DFT results

Crystal, Symmetry, Case, Functional, Remark, Configurational energy relative to the ordered P3m1 structure containing 43% unlike pairs [meV atom⁻¹]
Ta2MoSi2C5, P3m1, ordered P3m1 structure with 36% unlike-atom pairs, DFT (LDA), doubtful: it includes the strain energy of another functional's geometry, -31.39